Pnma PdSi(111) on I4/mmm MoSi2(001) / r²SCAN+rVV10 / separation work 2.65 J m-2 / closest atomic contact across the interface 2.23 Å / contact potential difference 0.11 eV
R-3 MgPSe3(0001) on Pbcn CaB2O4(001) / r²SCAN+rVV10 / separation work 0.22 J m-2 / closest atomic contact across the interface 3.16 Å / interface dipole potential -0.10 eV
LaB6(111)/MgB2(0001) interface / r²SCAN+rVV10 / separation work 2.85 J m-2 / closest atomic contact across the interface 1.75 Å / contact potential difference -1.34 eV
K2S(111)/MnS(100) interface / r²SCAN+rVV10 / separation work 0.23 J m-2 / closest atomic contact across the interface 3.41 Å / interface dipole potential -0.63 eV
FeP2(010)/monoclinic ZrO2(110) interface / r²SCAN+rVV10 / separation work 0.79 J m-2 / closest atomic contact across the interface 1.63 Å / interface dipole potential 2.32 eV
YScO3(001)/Cu3NbSe4(110) interface / r²SCAN+rVV10 / separation work 0.97 J m-2 / closest atomic contact across the interface 1.89 Å / interface dipole potential -0.29 eV
BaSiO3(001)/CaGeN2(101) interface / r²SCAN+rVV10 / separation work 1.34 J m-2 / closest atomic contact across the interface 2.29 Å / interface dipole potential -0.12 eV
AgInS2(110)/InGaAs2(112) [zincblende (110)] interface, fit 2 / r²SCAN+rVV10 / separation work 1.26 J m-2 / minimum atom–atom separation across the interface 2.33 Å / interface dipole energy 0.38 eV
hexagonal NbN(10-10)/RuAl(110) interface / r²SCAN+rVV10 / separation work 3.30 J m-2 / closest atomic contact across the interface 1.98 Å / contact potential difference 0.81 eV
SiO2(110) (rutile structure)/Bi(0001) interface / r²SCAN+rVV10 (remark: this method failed a lab check: a work of adhesion's change between two substrates) / ideal work of separation (W_sep) 0.34 J m-2 / work of adhesion (capped at twice the metal surface energy) 0.34 J m-2 / angle of contact 84 °
InAs(110)/Au2O3(010) interface / r²SCAN+rVV10 / separation work 2.12 J m-2 / closest atomic contact across the interface 1.84 Å / interface dipole potential -1.71 eV
ZrTe3(10-1)/CuAlSe2(110) interface / r²SCAN+rVV10 (remark: this method failed a lab check: work of separation) / separation work 0.55 J m-2
trigonal La2O3(01-11)/K3OI(100) interface / r²SCAN+rVV10 / separation work 0.85 J m-2 / closest atomic contact across the interface 2.37 Å / interface dipole potential 1.94 eV
MgAu(100)/RuIn3(100) interface / r²SCAN+rVV10 (remark: this method failed a lab check: work of separation) / separation work 2.17 J m-2
Nb3Au(100)/β-W(100) interface / r²SCAN+rVV10 / separation work 6.65 J m-2 / closest atomic contact across the interface 2.54 Å / contact potential difference -1.43 eV
P63/mmc WSe2(0001) on Pm-3m CsAu(110) / r²SCAN+rVV10 / separation work 0.38 J m-2 / closest atomic contact across the interface 3.46 Å / interface dipole potential 0.72 eV